{"formula": "CoF2 on the (0001) surface of cobalt", "xc": "rev-vdW-DF2", "shortest bond from adsorbate Co to surface Co [Å]": 2.27, "shortest bond from adsorbate F to surface Co [Å]": 2.06, "Co-F bond length within the adsorbate [Å]": 1.84}